First-principles data

With SevenNet-l3i5+D3(BJ) (machine-learned potential), we obtain for W3MoS6Se2 (#8) (remark: without LO-TO splitting) a highest zone-center phonon frequency of 425 cm⁻¹. With PBEsol, we obtain for WGeSi (#107) (remark: without LO-TO splitting) a highest zone-center phonon frequency of 373 cm⁻¹. Calculations on RbKCu2O4 (#38) with PBEsol (remark: without LO-TO splitting) yield a highest zone-center phonon frequency of 675 cm⁻¹. With MEAM (force field), we obtain for MnFeNi (#107) (remark: without LO-TO splitting) a highest zone-center phonon frequency of 245 cm⁻¹. Calculations on TaNbAsP (#44) with SevenNet-0 (machine-learned potential) (remark: without LO-TO splitting) yield a highest zone-center phonon frequency of 315 cm⁻¹. With PBEsol, we obtain for ScZnInO4 (#160) (remark: without LO-TO splitting) a highest zone-center phonon frequency of 626 cm⁻¹. With PBEsol, we obtain for PtAuSn8 (#21) (remark: without LO-TO splitting) a highest zone-center phonon frequency of 151 cm⁻¹. Calculations on Al4As3Sb (#160) with PET-MAD-S 1.6+D3(BJ) (machine-learned potential) (remark: without LO-TO splitting) yield a highest zone-center phonon frequency of 381 cm⁻¹.